Computed values

Crystal & Symmetry & Theory & Fermi-surface rms of the electron group velocity [×10⁶ m/s] & ω$_{log}$ [meV] & Allen–Dynes root-mean-square phonon frequency ω$_{2}$ [meV] & EPC constant λ × second moment of the phonon energy ⟨ω²⟩ [meV²] & Phonon energy at 50% of the integrated e-ph coupling strength λ [meV] & Maximum phonon energy [meV] \\
\hline
CoYGe$_{2}$ & No. 63 & r2SCAN & 0.59 & 15 & 18 & 130 & 15 & 40 \\
Cu$_{3}$BiSe$_{4}$ & No. 121 & PBEsol with spin–orbit coupling & 0.31 & 8.1 & 13 & 80 & 7.0 & 27 \\
SmNiSi2 & Cmcm & r2SCAN & 0.61 & 21 & 26 & 270 & 20 & 50 \\
CuPt$_{2}$Mg$_{3}$La$_{3}$ & No. 189 & PBEsol with spin–orbit coupling & 0.32 & 11 & 13 & 86 & 10 & 32 \\
PtSc$_{2}$ & No. 62 & PBEsol with spin–orbit coupling & 0.15 & 12 & 18 & 150 & 12 & 34 \\
CuTa$_{4}$Ge & No. 97 & r2SCAN & 0.39 & 14 & 16 & 110 & 14 & 35 \\
Ti4C3O & Cmmm & r2SCAN & 0.56 & 43 & 52 & 990 & 42 & 90 \\
CsC$_{8}$ & No. 191 & r2SCAN & 0.62 & 43 & 120 & 5100 & 75 & 190 \\